DFT results

formula	system	method	remark	¹⁷O quadrupole coupling constant (C_Q) [MHz]
melt-quenched amorphous InGaZnO4 (quench rate 270 K/ps)	O atom (bonded to 1 Ga and 3 Zn at 1.84 to 2.17 Å), melt-quench model no. 7, without defects	HSE06 on r2SCAN geometries	such values missed their lab check; a learned potential made the glass	-3.80